compound  space group  theory  remark  compression modulus [GPa]
RbKNaSb  P-3m1  HSE06  -  14
Ti5Al2C2N  R-3m  PET-OMat-S (machine-learned potential)  -  150
AuAlS₂  P4₂/m  LDA  doubtful: it relaxed to a cell whose proportions differ from the given one's by over 8%  27
CaMnCl₆  R-3  PET-OMat-S (machine-learned potential)  -  18
Sc₃FeIn  Pm-3m  r²SCAN  -  70
Cr₂FePtNi₂  P4mm  MACE-MPA-0 (machine-learned potential)  -  170
La₂InTe  R-3m  SevenNet-l3i5 (machine-learned potential)  doubtful: it relaxed to a cell whose proportions differ from the given one's by over 8%  36
Hg₂Zn₂STe₃  R3m  Stillinger-Weber (force field)  -  52
Hf₂VGe₂  P4/mbm  PET-OMat-S (machine-learned potential)  -  145
Nb₄Au₃  P6/mmm  GGA-PBEsol  -  201
CsSnSb  P6₃mc  optPBE-vdW  -  20
YInF₆  R-3  PET-MAD-S 1.6 (machine-learned potential)  -  12
RuPdAs  F-43m  HSE06  -  205
SbGaCl₆  R-3  HSE06  -  25
Si₃CSe₈  C2  r²SCAN  -  20
RbCuF6  R-3  HSE06  -  12